Computed values

| Formula | Symmetry | Functional | R at λ = 450 nm [%] | R at λ = 550 nm [%] | R at λ = 633 nm [%] | R at λ = 650 nm [%] |
|---|---|---|---|---|---|---|
| BaMg2Zn2Sn2 | R-3m | r2SCAN meta-GGA | 62 | 59 | 55 | 55 |
| La2RhSn4 | Amm2 | r2SCAN meta-GGA | 45 | 46 | 51 | 51 |
| CaGa6 | P4/mmm | r2SCAN meta-GGA | 64 | 65 | 65 | 64 |
| CoPtSn4 | R-3m | r2SCAN meta-GGA | 53 | 53 | 59 | 57 |
| Ni4IrPt5 | P4/mmm | r2SCAN meta-GGA | 66 | 70 | 73 | 74 |
| Ti3Ni2In3 | P-62m | r2SCAN meta-GGA | 47 | 53 | 55 | 57 |
| Ta5Ga2Sn | I4/mcm | r2SCAN meta-GGA | 46 | 47 | 49 | 49 |
| Nb5Ge3 | I4/mcm | r2SCAN meta-GGA | 48 | 49 | 53 | 53 |